Simulation summary

* reduced-density amorphous InGaZnO4 (ρ = 5.53 g cm⁻³), In atom (bonded to 5 O; 3.97 Å from the defect) at an O vacancy holding one H (charge -1; as H on metal; the missing O was bonded to 1 In and 2 Zn; nearest metals Zn at 1.2 Å, In at 1.9 Å, Zn at 2.1 Å, Ga at 3.1 Å and Zn at 3.7 Å): r2SCAN (remark: not checked against measurements; a learned potential made the glass; metals trap two of the electrons, and in HSE06 such forms are almost never as stable as charge +1; includes a lasting rearrangement of the glass; without the cell's charged background, about 0.2 eV higher per unit of positive charge; with the core hole its sign may differ) initial-state In 1s binding-energy shift (relative to its element's mean in the defect-free film) -0.41 eV, initial-state In 1s binding-energy shift (relative to the same atom without the defect) -0.15 eV
* amorphous multicomponent oxide with In, Ga and Zn cations in a mole ratio of 2:1:1, In atom (with a share of the trapped electrons; neighbours O at 2.14, 2.23, 2.23 and 2.54 Å; nearest metal Ga at 2.80 Å; 1.75 Å from the defect) at an O vacancy holding one H (charge -1; as H on metal; the missing O was bonded to 2 In and 1 Ga; nearest metals Ga at 1.5 Å, In at 1.7 Å, In at 2.3 Å, Ga at 3.8 Å and In at 3.9 Å): r2SCAN (remark: not checked against measurements; a learned potential made the glass; metals trap two of the electrons, and in HSE06 such forms are almost never as stable as charge +1; without the cell's charged background, about 0.2 eV higher per unit of positive charge; with the core hole its sign may differ) initial-state In 1s binding-energy shift (relative to its element's mean in the defect-free film) 0.30 eV, initial-state In 1s binding-energy shift (relative to the same atom without the defect) 0.29 eV